formula, functional, remark, result
B(01-12) (R-3m) deposited on HfO2(001) (Pbca), r2SCAN+rVV10, -, work of separation 2.58 J/m²; shortest distance across 1.41 Å; interface dipole -0.06 eV
F-43m HfPdSn(100) on R-3m Ca2AsI(10-14), r2SCAN+rVV10, -, work of separation 1.65 J/m²; shortest distance across 2.70 Å; interface dipole 1.49 eV
TaRh3 on a GaP(001) substrate, r2SCAN with HSE06 band edges, this method failed its lab check, electron barrier 1.02 eV; hole barrier 1.21 eV
TaC(100) (Fm-3m) deposited on Ti5Si3(10-10) (P63/mcm), r2SCAN+rVV10, -, work of separation 3.65 J/m²; shortest distance across 2.08 Å; contact potential -0.01 eV
Cu2HgSiTe4(110) (I-42m) deposited on Pb2ZrTiO6(100) (I4mm) [perovskite (110)], r2SCAN+rVV10, -, shortest distance across 1.90 Å
"crystalline Pd3Zr–a-HfSiO4 interface, interfacial oxygen 4.5 nm⁻²", r2SCAN, a learned potential made the glass; this method failed its lab check, effective work function 4.915 eV
amorphous Dy0.7Hf0.3O1.65 on monolayer MoS2, r2SCAN with hybrid band edges, a learned potential made the glass; this method failed its lab check; 4f levels left out, electron barrier 3.273 eV; hole barrier 0.509 eV
Al0.875Ga0.125N/Al0.125Ga0.875N on AlN(0001), HSE06 + SOC, this method failed a lab check: barrier for holes, hole barrier from the first layer into the second -0.723 eV
ScNiGa2 on an In2AsP(001) substrate, r2SCAN, -, interface energy 0.02 J/m²
PdTe on a ZnSe(001) substrate, r2SCAN, -, interface energy 0.79 J/m²
Nb(111) (Im-3m)/HfO2(111) (Fm-3m), r2SCAN+rVV10 with HSE06 band edges, this method failed a lab check: a barrier's change between two metals on one substrate, electron barrier 1.32 eV; hole barrier 4.11 eV
Sn(100) (I41/amd) deposited on AlGaAs2(100) (P-4m2) [zincblende (110)], r2SCAN+rVV10, -, shortest distance across 2.75 Å; interface dipole -0.50 eV